Simulation summary

With r2SCAN+rVV10, we obtain for CaAg2Si2 in I4/mmm (-2.4% biaxial strain in the (100) plane) a calculated band gap of 0.00 eV.

Calculations on YMg2La in Fm-3m with r2SCAN yield an E_f of -0.13 eV atom⁻¹.

Calculations on Nb3Co2NiSi3 in P3m1 with LDA (remark: doubtful: it includes the strain energy of another functional's geometry) yield an E_f of -0.33 eV atom⁻¹.

With WC, we obtain for Mn3FeHg2Al2 in Fmmm a calculated band gap of 0.00 eV.